the aqueous cleavage of the Zn-O bond of Zn(OH)(H2O)2-OGa(OH)2(H2O) (a cluster model of an oxide of In, Ga, Zn or Sn, such as IGZO or ITO) by HCl, 3 further explicit waters, etchant at 1 mol/L, its parts already together, a path on which the metal first binds the new group by LC-ωPBE-D3(BJ)/SMD//B3LYP-D4 (remark: this method missed its lab check; the change with temperature is unreliable; the metal has fewer neighbors than in many solids, so may react far more easily than its film; the metal may hold too few waters; ωB97M-V's barriers on metals are below measured ones; forms with a further bridge, which can be much lower, were left out) → log10 of the Eyring rate constant per bond (s⁻¹) at 80 °C and 1 M preassociated etchant 8.7
splitting of surface-bound Al(N(CH₃)₂)Cl into adsorbed Al(N(CH₃)₂) and one chlorine adatom on an Al₃Ta(110) slab terminated by aluminum by harmonic transition-state theory on optB88-vdW//rev-vdW-DF2 (remark: the same calculation in rev-vdW-DF2 missed its lab check on barriers) → decadic logarithm of the forward rate coefficient in s⁻¹ at 200 °C 4.8, decadic logarithm of the forward rate coefficient in s⁻¹ at 300 °C 6.2, decadic logarithm of the forward rate coefficient in s⁻¹ at 400 °C 7.1, log10 of the reverse rate coefficient in s⁻¹ per surface site at 300 °C, for unit coverages of the reacting species 13.0
H at an interstitial site in low-density amorphous InGaZnO₄, ρ = 5.24 g cm⁻³, 168-atom supercell, sample 1 by HSE06 (relaxed in HSE06) (remark: a learned potential made the glass; the activation energy is too high, to judge by measurements) → percolation barrier for migration, referenced to the deepest site, charge +1 1.20 eV
H-terminated Si(100)-(2×1) (one H per dimer atom), Cl atom (in AlCl2; bonded to Al; one of 2 alike) of the adsorbed product of the step Si-H* + AlCl3 → Si-AlCl2* + HCl, θ = 0.85 nm⁻² by r2SCAN ΔSCF on r2SCAN+rVV10 geometries (remark: not checked against measurements; the product may have lower forms) → Cl 2p3/2 core-level shift (CLS) from the line of Cl bound to Al in gas-phase AlCl₃ -2.18 eV, initial-state Cl 2p3/2 chemical shift referenced to Al-bonded Cl in the free AlCl₃ molecule -0.54 eV, Cl 2p3/2 core-level shift minus its initial-state part, relative to Cl bonded to Al in gas-phase AlCl₃ -1.64 eV
gas-phase dissociative ionization e⁻ + PHMe2 → PMe2 + H⁺ + 2 e⁻ by r2SCAN-D4//ωB97X-D3(BJ) (remark: not checked against measurements) → 0 K thermochemical threshold energy 16.82 eV
BOC(CH₃)(CHC(CH₃)(O)) adsorbed on the Mo (110) facet by rev-vdW-DF2 (remark: some starts fell apart, so it may be short-lived) → Bader charge on the adsorbate (net) -1.56 e, adsorption-induced work function shift Δφ for a surface area of 1.12 nm² per adsorbate -0.35 eV, upper end of the adsorbate's harmonic vibrational spectrum 3026 1/cm
gaseous iPr-dad, 10 Pa in 100 Pa of N2, iPr-dad: 1,4-diisopropyl-1,4-diazabutadiene by unimolecular rate theory on ωB97M-V//PBE0-D3(BJ) (remark: this method missed its lab check on main-group rates; faster routes may be missing) → decadic logarithm of the maximum total rate coefficient for single-step unimolecular decomposition in s⁻¹ at 100 °C -21.5, decadic logarithm of the maximum total rate coefficient for single-step unimolecular decomposition in s⁻¹ at 200 °C -12.8, decadic logarithm of the maximum total rate coefficient for single-step unimolecular decomposition in s⁻¹ at 300 °C -7.1, decadic logarithm of the maximum total rate coefficient for single-step unimolecular decomposition in s⁻¹ at 400 °C -3.0, T(k_tot,upper = 0.01 s⁻¹) for one-step unimolecular decomposition 430 °C
organosilicate glass (SiCOH) with CH3/Si = 2/3 (Si₂₇C₁₈O₄₅H₅₄ model), one Ne atom, deepest energy well in a single cell, centered 2.87 Å from the closest atom of the undisturbed matrix, with a closest contact of 2.90 Å between Ne and H by PBE0-D3(BJ) on r2SCAN+rVV10 geometries (remark: not checked against measurements; the glass is a bond-switching model) → E_sol (vs. free gas, < 0 if bound) -0.10 eV
reaction MoO2Cl2* + Si* → MoO2Cl* + SiCl* on Si-terminated hexagonal MoSi2(10-11) by optB88-vdW//rev-vdW-DF2 (remark: the same calculation in rev-vdW-DF2 missed its lab check) → activation energy relative to the separately adsorbed reactants 0.93 eV
wurtzite zinc oxide [P6₃mc], V_Zn, charge +1, spin 3/2, about C3v symmetry, nucleus: Zn with 4 O at 1.94 to 2.01 Å, 2.01 Å from the atom with the most spin, mean of 3 alike by DD-PBE0 on HSE06 geometries (remark: the isotropic part lacks core polarization) → isotropic hyperfine coupling constant of ⁶⁷Zn -6.41 MHz, ⁶⁷Zn anisotropic hyperfine constant b (A∥ = a + 2b) 0.79 MHz
the transition state of the gas-phase oxidative addition Ru(cymene) + NH3 → RuH(cymene)(NH2), triplet path; cymene: p-cymene by ωB97X-D3(BJ) → unsigned imaginary frequency νi 1213 1/cm, Σq_Hirshfeld (atoms of reactant 1) 0.09 e, net unpaired spin population on the atoms from the first reactant 1.59
NH₂/NH-terminated amorphous Si₃N₄ (4.3 NH₂/nm², 4.3 NH/nm²), RuO4 adsorbed on a full inhibitor layer of butanoic acid (bound by nPrCOOH + NH2* → C4H7O2* + NH3; 4.3 per nm²), 1.16 nm² of surface per supercell by rev-vdW-DF2//r2SCAN+rVV10 (remark: not checked against measurements; one patch of a glass that a learned potential made; the slab has a lower form) → adsorption energy for molecular (undissociated) adsorption, negative if favorable -0.45 eV
reaction Ti(NH3)CpCl2* → Ti(HCl)(NH2)CpCl* on N/Ti-terminated TiN(100) by rev-vdW-DF2 (remark: this method puts whole depositions too far uphill; close to its periodic image, so may depend on the cell's size) → energy change of the surface reaction, each species adsorbed on its own 1.40 eV
hydroxylated monoclinic HfO2(-111), with 2.3 terminal OH and 2.3 bridging OH per nm², surface Hf atom (bonded to 6 O, and to N of the adsorbate; 1.8 Å below the adsorbate-free surface's top heavy atom) beside intact adsorbed BuNH2, coverage 0.76 per nm² by PBEsol ΔSCF on r2SCAN+rVV10 geometries (remark: its lab check passed, but had no case like this; its calibration, in a metal, may not carry over; less sure for a transition metal in a compound) → Hf 4f7/2 core-level binding energy (CLBE, from the surface's pre-adsorption vacuum level, aligned to one measured peak) 21.04 eV
rhombohedral antimony(III) telluride, La_Sb by r2SCAN+rVV10 with HSE06 band edges (remark: this method missed its lab check) → only stable charge state q 0.00 e
tricarbonyl(1,3-cyclohexadiene)ruthenium adsorbed on bare θ-TaN(0001), ending in Ta, adsorbed as the whole molecule, 1.12 per square nanometre by r2SCAN+rVV10 (remark: the surface is metastable, as it has a lower form) → Bader charge on the adsorbate (net, positive for electron loss) -4.28 e, ΔWF on adsorption -1.29 eV